a-Al2O3 (7.2 OH/nm²), reaction O-H* + MoO2Cl2 → O-MoO2Cl* + HCl at a full inhibitor layer of bis(dimethylamino)dimethylsilane (bound by SiMe2(NMe2)2 + H* → SiC4H12N* + C2H7N; 1.8 per nm²), less one molecule per cell,, 1.11 nm² cell, gas at 10 Pa by transition-state theory on optB88-vdW//r2SCAN+rVV10 (remark: not checked against measurements; one patch of a glass that a learned potential made; the slab has a lower form; with estimated vibrations) → Ea(from adsorbed state, 400 °C) in the Arrhenius rate law 0.65 eV, common logarithm of the forward reaction rate coefficient (per second, from the adsorbed state) at 400 °C 8.3, log10 of the reverse rate constant in s⁻¹ at 400 °C 8.5, Arrhenius activation energy for desorption of the gaseous product at 400 °C 0.49 eV, log10(k_des/s⁻¹) of the gaseous product at 400 °C 11.8, log10 of the reaction probability per surface collision at 400 °C -0.1
bare (100) face of TiN, reaction SiMe3(NHSiMe3) → SiMe3* + NHSiMe3* (SiMe3(NHSiMe3) = hexamethyldisilazane), 1.16 nm² cell, gas at 10 Pa by transition-state theory on rev-vdW-DF2//r2SCAN+rVV10 (remark: this method missed its lab check on sticking probabilities; crowded by its periodic images) → Ea(from adsorbed state, 250 °C) in the Arrhenius rate law 1.35 eV, common logarithm of the forward reaction rate coefficient (per second, from the adsorbed state) at 250 °C -1.6, log10 of the reverse rate constant in s⁻¹ at 250 °C -0.1, log10 of the gross forward rate per site in s⁻¹ at 250 °C, not corrected for the reverse reaction -9.4
a-SiO2 (4.1 OH/nm²), reaction [C4H7O2]* + HfCl4 → Cl* + [C4H7O2]HfCl3 at a full inhibitor layer of butanoic acid (bound by nPrCOOH + OH* → C4H7O2* + H2O; 3.4 per nm²), 1.45 nm² cell, gas at 10 Pa by transition-state theory on HSE06-D3(BJ)//r2SCAN+rVV10 (remark: not checked against measurements; an unconfirmed saddle; one patch of a glass that a learned potential made; the slab has a lower form; with estimated vibrations) → Ea(from adsorbed state, 250 °C) in the Arrhenius rate law 1.61 eV, common logarithm of the forward reaction rate coefficient (per second, from the adsorbed state) at 250 °C -2.4, log10 of the reverse rate constant in s⁻¹ at 250 °C 1.3, log10 of the reaction probability per surface collision at 250 °C -4.4
bare Ru(0001) surface, reaction Hf(OiPr)4 → C12H27HfO4* + H* (by C-H scission; Hf(OiPr)4 = tetraisopropoxohafnium) at a full inhibitor layer of (dimethylamino)trimethylsilane (bound by SiMe3(NMe2) → SiC5H14N* + ½ H2; 1.9 per nm²), less one molecule per cell,, 1.57 nm² cell, gas at 10 Pa by transition-state theory on optB88-vdW//r2SCAN+rVV10 (remark: not checked against measurements; with estimated vibrations) → Ea(from adsorbed state, 250 °C) in the Arrhenius rate law 0.84 eV, common logarithm of the forward reaction rate coefficient (per second, from the adsorbed state) at 250 °C 5.0, log10 of the reverse rate constant in s⁻¹ at 250 °C 6.1, log10 of the reaction probability per surface collision at 250 °C 0.0
a-Si3N4 surface bearing 4.3 NH2 groups and 4.3 NH groups per nm², reaction N-H* + HfCl4 → N-HfCl3* + HCl at a full inhibitor layer of pivalic acid (bound by tBuCOOH + NH2* → C5H9O2* + NH3; 3.4 per nm²), less one molecule per cell,, 1.16 nm² cell, gas at 10 Pa by transition-state theory on rev-vdW-DF2//r2SCAN+rVV10 (remark: not checked against measurements; from a constrained structure, not a true saddle; its edge-sharing tetrahedra may be unusually reactive; one patch of a glass that a learned potential made; the slab has a lower form; the true top may be higher; with estimated vibrations) → Ea(from adsorbed state, 250 °C) in the Arrhenius rate law 1.79 eV, common logarithm of the forward reaction rate coefficient (per second, from the adsorbed state) at 250 °C -4.1, log10 of the reaction probability per surface collision at 250 °C -12.9
bare Cu(111) surface, reaction [C5H7O2]* + HfI4 → I* + [C5H7O2]HfI3* at a full inhibitor layer of acetylacetone (enol) (bound by Hacac → C5H7O2* + ½ H2; 2.7 per nm²), 1.48 nm² cell, gas at 10 Pa by transition-state theory on r2SCAN+rVV10 (remark: not checked against measurements; from a constrained structure, not a true saddle; the top may be a constrained point on the way into the layer; with estimated vibrations) → Ea(from adsorbed state, 250 °C) in the Arrhenius rate law 0.18 eV, log10 of the pre-exponential factor for the reaction from the adsorbed state in s⁻¹ at 250 °C 12.1, common logarithm of the forward reaction rate coefficient (per second, from the adsorbed state) at 250 °C 10.3, log10 of the reaction probability per surface collision at 250 °C -3.6
amorphous HfO2 with 6.7 OH per nm², reaction O-H* + Ru(EtCp)(dmpd) → O-Ru(EtCp)* + Hdmpd (Ru(EtCp)(dmpd) = (2,4-dimethylpentadienyl)(ethylcyclopentadienyl)ruthenium), 1.19 nm² cell, gas at 10 Pa by transition-state theory on r2SCAN+rVV10 (remark: this method missed its lab check on sticking probabilities; one patch of a glass that a learned potential made) → Ea(from adsorbed state, 250 °C) in the Arrhenius rate law 1.32 eV, log10 of the pre-exponential factor for the reaction from the adsorbed state in s⁻¹ at 250 °C 11.9, common logarithm of the forward reaction rate coefficient (per second, from the adsorbed state) at 250 °C -0.8, log10 of the reverse rate constant in s⁻¹ at 250 °C 7.0, log10 of the reaction probability per surface collision at 250 °C -6.2
bare W(110) surface, reaction Mo(NMe2)4 → C8H23MoN4* + H* (by C-H scission; Mo(NMe2)4 = tetrakis(dimethylamido)molybdenum) at a full inhibitor layer of acetylacetone (enol) (bound by Hacac → C5H7O2* + ½ H2; 2.7 per nm²), less one molecule per cell,, 1.48 nm² cell, gas at 10 Pa by transition-state theory on rev-vdW-DF2//r2SCAN+rVV10 (remark: not checked against measurements; an unconfirmed saddle; its electronic state is in doubt; with estimated vibrations) → Ea(from adsorbed state, 250 °C) in the Arrhenius rate law 0.54 eV, common logarithm of the forward reaction rate coefficient (per second, from the adsorbed state) at 250 °C 3.4
a-TiO2 (4.1 OH/nm²), reaction MoCl5 → MoCl4* + Cl* at a full inhibitor layer of acetic acid (bound by AcOH + OH* → C2H3O2* + H2O; 4.1 per nm²), 1.46 nm² cell, gas at 10 Pa by transition-state theory on r2SCAN+rVV10 (remark: not checked against measurements; one patch of a glass that a learned potential made; with estimated vibrations) → Ea(from adsorbed state, 400 °C) in the Arrhenius rate law 0.66 eV, log10 of the pre-exponential factor for the reaction from the adsorbed state in s⁻¹ at 400 °C 13.2, common logarithm of the forward reaction rate coefficient (per second, from the adsorbed state) at 400 °C 8.2, log10 of the reverse rate constant in s⁻¹ at 400 °C 10.9, log10 of the gross forward rate per site in s⁻¹ at 400 °C, not corrected for the reverse reaction 1.5
(2×1) oxygen-covered Mo(110) surface (½ ML in threefold sites), reaction Ru(dmbd)(CO)3 → C9H9O3Ru* + H* (by C-H scission, on the surface's metal atoms; Ru(dmbd)(CO)3 = tricarbonyl(2,3-dimethylbutadiene)ruthenium), 1.12 nm² cell, gas at 10 Pa by transition-state theory on rev-vdW-DF2//r2SCAN+rVV10 (remark: this method missed its lab check on sticking probabilities; includes a rearrangement of the surface; with estimated vibrations) → Ea(from adsorbed state, 250 °C) in the Arrhenius rate law 1.82 eV, common logarithm of the forward reaction rate coefficient (per second, from the adsorbed state) at 250 °C -4.3